gaseous IrCp(vtms)(CO) (name: carbonyl(cyclopentadienyl)(vinyltrimethylsilane)iridium) was studied in ωB97M-V//ωB97X-D3(BJ) (remark: the ion is at best metastable), where its C 2p share of the extra electron's orbital in the relaxed anion equals 45 %, its Ir 5d share of the extra electron's orbital in the relaxed anion equals 36 %, its C 2s share of the extra electron's orbital in the relaxed anion equals 9 %, its share of the extra electron's orbital in the relaxed anion that lies outside the free atoms' occupied shells equals 6 % and its root-mean-square radius of the extra electron's orbital in the relaxed anion equals 2.2 Å.